Calculated properties

formula  symmetry  case  functional  result
Ca2TiZrO6  P4/mmm  -  SevenNet-l3i5 (machine-learned potential)  elastic modulus C44 69.11 GPa; isotropic Poisson ratio (VRH) 0.278; polycrystalline P-wave velocity 8.403 km/s; vt (polycrystal) 4.660 km/s; Debye temperature from elastic wave velocities 655.8 K
51R-SiC  R3m  +2% biaxial strain in the (0001) plane, other dimensions held  SevenNet-0 (machine-learned potential)  strain energy 13.09 meV atom⁻¹; average in-plane normal stress (+ tensile, − compressive) 9.576 GPa